Simulation summary

Compound & Symmetry & System & Functional & Result \\
\hline
cubic perovskite SrTiO3 & - & (100) slab & r2SCAN+rVV10 & surface energy 1.46 J/m² \\
scandium bismuth sulfide (Sc2BiS) & No. 166 & - & r2SCAN & formation energy -1.39 eV per atom \\